Within r2SCAN+U, Sr2NiUO6 (P21/c) is found to have a Weiss temperature θW of 20 K.
V6PtSb (Pm-3) was studied in r2SCAN meta-GGA, where its Weiss temperature θW equals -3.9 K.
Within r2SCAN meta-GGA, orthorhombic intermetallic V3Ir2Pt (Imma, No. 74) is found to have a Weiss temperature θW of -174 K.
Within r2SCAN meta-GGA, orthorhombic intermetallic Sc2CoNiGa (Imm2, No. 44) is found to have a Weiss temperature θW of -15 K.
Within r2SCAN meta-GGA, tetragonal lanthanum manganese rhodium phosphide LaMnRhP2 (I-4m2, No. 119) is found to have a Weiss temperature θW of -345 K.
Within r2SCAN+U, cubic magnesium manganese fluoride MgMn3F8 (Pm-3m, No. 221) is found to have a Weiss temperature θW of -21 K.
Within r2SCAN+U, Sr2CrF8 (C2/m) is found to have a Weiss temperature θW of -0.96 K.
Within r2SCAN+U, BaMn(CO3)2 (R-3) is found to have a Weiss temperature θW of -46 K.